DFT results

compound; symmetry; theory; permittivity at 633 nm (ε1); permittivity at 633 nm (ε2)
La₆Ag₅ intermetallic; Immm, orthorhombic; r2SCAN; -6.2; 13
nickel palladium aluminum phosphide (Ni₄PdAlP); P4/mmm, tetragonal; r2SCAN; -9.4; 25
RuIrZnGa; F-43m; r2SCAN; -1.2; 5.9
Y₂CuAl₈ intermetallic; P4/mmm, tetragonal; r2SCAN; 6.3; 26
V₃FeRu₂ intermetallic; P4/mmm, tetragonal; r2SCAN; 10; 31
La₃Pd₂Al₄ intermetallic; C2/m, monoclinic; r2SCAN; -5.4; 17
simple cubic Bi; Pm-3m; r2SCAN+rVV10; -34; 2.0
CaGa2Ge2; P-3m1; r2SCAN; 18; 21
Mg2Nb2Ir3; R-3m; r2SCAN; 9.7; 22
La2Te; I4/mmm; r2SCAN+rVV10; -6.5; 12
lanthanum nickel germanide (LaNiGe₃); I4mm, tetragonal; r2SCAN; -1.6; 27
Sb₂Se₃TeY₆; C2/m, monoclinic; r2SCAN+rVV10; 2.1; 4.6
Sc2ZrRu; Immm; r2SCAN; 2.5; 23
Sr2Pt2Zn; C2/c; r2SCAN; -0.42; 13
B₂CNi₂Y; I4/mmm, tetragonal; r2SCAN; 2.4; 18
ZrPd₄Pt₃ intermetallic; Immm, orthorhombic; r2SCAN; -9.3; 34
Sr₃Ir₄In₄ intermetallic; I4̄3m, cubic; r2SCAN; -2.7; 16
lanthanum yttrium sulfide (LaYS₂); R3m, rhombohedral; r2SCAN; -4.2; 4.1
Mg₈PtBi₂ intermetallic; C2/m, monoclinic; r2SCAN; 1.5; 19
δ-NTa; -; r2SCAN; -30; 6.1
Y₂Rh₂ZnAl intermetallic; Ibam, orthorhombic; r2SCAN; -7.3; 16
TiGaAl₄ intermetallic; Cmc2₁, orthorhombic; r2SCAN; -2.0; 34
A-site-ordered perovskite Cu₃DyMn₄O₁₂; -; r2SCAN+U; 6.5; 4.1
Ba2Ga2Al3; C2/m; r2SCAN; 3.7; 21
titanium mercury cadmium nitride (Ti₄HgCdN₂); P6̄m2, hexagonal; r2SCAN; 1.9; 21
MoRu₂ intermetallic; P6₃/mmc, hexagonal; r2SCAN; -12; 50
BaTl4; C2/m; r2SCAN; -9.5; 24
Ca3Mg5Ag; P-62m; r2SCAN; -12; 9.2
Sc₂TaIr₉ intermetallic; P4/mmm, tetragonal; r2SCAN; 1.2; 25
La2YScO; P4/mmm; r2SCAN+rVV10; -6.5; 18
Ba₂NiPt intermetallic; R3m, rhombohedral; r2SCAN+rVV10; 1.5; 12
La₂Cu₂Al intermetallic; C2/c, monoclinic; r2SCAN; -9.8; 20